First-principles data

BaSrZn₂Sn₂ (P3̄m1) was studied in GGA-PBEsol (remark: without LO-TO splitting), where its highest-frequency Γ mode without LO–TO splitting equals 184 cm-1. Within mBEEF, MgLa2SiO6 (I4/m) (+2.4% biaxial strain in the (001) plane, other dimensions held) is found to have an energy relative to the unstrained structure of 14.06 meV atom⁻¹ and a mean in-plane stress σ∥ (positive = tensile) of 8.431 GPa. CsHS (P21/m) (-1% biaxial strain in the (010) plane) was studied in DD-RSH-CAM, where its calculated Eg (direct) equals 6.028 eV. MgCuZnCdSe₄ (I4̄) (at 2 GPa) was studied in optB86b-vdW, where its D(E) averaged from about 0.2 eV below to about 0.2 eV above EF equals 0.636 states/eV per atom. Within HSE, CdAlSbSe (R3m) (-2.4% biaxial strain in the (0001) plane) is found to have a calculated Eg (direct) of 1.146 eV. MgMoO4 (I41/amd) was studied in PET-OMat-S (machine-learned potential), where its lowest optical phonon frequency at Γ (imaginary shown as negative) equals -27.81 cm-1. Within rev-vdW-DF2, AuAlS₂ (Pccm) is found to have a hole effective mass mh* harmonically averaged over directions of 0.316 mₑ, an arithmetic mean of the Voigt and Reuss shear moduli of 16.43 GPa, a Young's modulus E in the Hill approximation of 40.95 GPa, an energy relative to the R3̄m phase of 57.12 meV atom⁻¹ and a Poisson's ratio (Voigt–Reuss–Hill average) of 0.246. Within DFT-LDA, L12 MnNi₃ (remark: doubtful: it includes the strain energy of another functional's geometry) is found to have an E_form of 0.00 eV atom⁻¹. γ-H4NBr (P4/nmm) (+1.5% uniaxial strain along [100], other dimensions held) was studied in HSE06+D3 (remark: without LO-TO splitting), where its highest-frequency Γ mode without LO–TO splitting equals 3297 cm-1. In the lab, unstrained H4NBr (phase II, disordered cubic (CsCl type), P-43m) shows a highest zone-centre phonon of 3135 cm⁻¹ (single crystal, 300 K, F2 N-H stretch (nu3), highest Raman-active fundamental, Raman scattering). Within PET-MAD-S 1.6 (machine-learned potential), Sc₄AuIn₃ (P4/mmm) is found to have a lowest optical phonon frequency at Γ (imaginary shown as negative) of 49.90 cm-1. Within GGA-PBEsol, BeAg₂TiS₄ (I4̄2m) is found to have a CBM effective mass of 2.36 mₑ. MoSe₂ (Pa3̄) was studied in HISS, where its magnetic moment per atom equals 0.67 μB/atom. CuInSn (R3̄m) was studied in GGA-PBEsol, where its average volume per atom equals 21.0 Å^3/atom. Within r²SCAN, CaAs₂ (P2₁/m) is found to have an E_form of -0.87 eV atom⁻¹. RbLiZnTe₂ (P3m1) was studied in SevenNet-l3i5 (machine-learned potential), where its E_form equals -0.84 eV atom⁻¹. HgIn₂Se₂ (R3̄m) was studied in GGA-PBEsol (remark: doubtful: it relaxed to a cell whose proportions differ from the given one's by over 8%), where its calculated Eg (direct) equals 0.310 eV. Cu3Au-type Ni₃In was studied in r2SCAN+rVV10, where its D(E) averaged from about 0.2 eV below to about 0.2 eV above EF equals 0.685 states/eV per atom, its mean Fermi velocity ⟨vF⟩ equals 2.982 10⁵ m/s, its degree of spin polarisation around EF equals -64.00 % and its maximum site-projected spin moment equals 0.356 μB. MgScIrNi (F4̄3m) (on the lattice of MgScIrRh) was studied in GGA-PBEsol, where its D(E) averaged from about 0.2 eV below to about 0.2 eV above EF equals 0.382 states/eV per atom, its mean Fermi velocity ⟨vF⟩ equals 4.191 10⁵ m/s and its maximum site-projected spin moment equals 0.000 μB. SrCaO2 (P4/mmm) (3 + 3 superlattice) was studied in r²SCAN, where its E_form equals -3.10 eV atom⁻¹. Within PET-MAD-S 1.6 (machine-learned potential), MgLaCuP₂ (P3m1) is found to have an E_form of -1.06 eV atom⁻¹. Within HSE, Ag2HgGeS2Se2 (Fmm2) (on the lattice of Ag2HgSnS2Se2) is found to have a calculated Eg (direct) of 0.739 eV. Sc₆Ga₂O (Fm3̄m) was studied in WC (remark: doubtful: the average over energy may be far from the value at the Fermi level itself, and can even change the other way), where its D(E) averaged from about 0.2 eV below to about 0.2 eV above EF equals 1.050 states/eV per atom. Within r²SCAN, AlB₄N₅ (Imm2) (at 6 GPa) is found to have a calculated Eg (direct) of 3.897 eV. Sr2TeI2 (P-3m1) (+2% biaxial strain in the (0001) plane) was studied in rVV10, where its average volume per atom equals 42.8 Å^3/atom. SrCoO₂ (P3₁21) was studied in r2SCAN+rVV10, where its average volume per atom equals 14.9 Å^3/atom. GeP₂ (Pa3̄) (at 8 GPa) was studied in LDA+SOC, where its D(E) averaged from about 0.4 eV below to about 0.4 eV above EF equals 0.221 states/eV per atom. Cd₂Hg₃S₂Te₃ (R3m) was studied in r2SCAN+rVV10, where its average volume per atom equals 30.7 Å^3/atom. Within optB88-vdW, rock-salt InAs (Fm3̄m) (-4.5% uniaxial strain along [110], other dimensions held) (remark: doubtful) is found to have an energy relative to the unstrained structure of 16.37 meV atom⁻¹. Within HSE, L12 Mn₃Ge (+2% biaxial strain in the (001) plane) is found to have a magnetic moment per atom of 3.24 μB/atom. In the lab, unstrained Mn3Ge (D0_22, I4/mmm) shows a saturation moment per atom of 0.23 μB (298 K, composition Mn3.4Ge). HgO₂ (Pa3̄) (at 5 GPa) was studied in BEEF-vdW, where its D(E) averaged from about 0.4 eV below to about 0.4 eV above EF equals 0.290 states/eV per atom. Within PET-OMat-S (machine-learned potential), MgNi₂P₂ (I4/mmm) is found to have a lowest optical phonon frequency at Γ (imaginary shown as negative) of 128.2 cm-1. HgSnAs₂ (I4̄2d) was studied in r²SCAN (remark: without LO-TO splitting), where its highest-frequency Γ mode without LO–TO splitting equals 225 cm-1.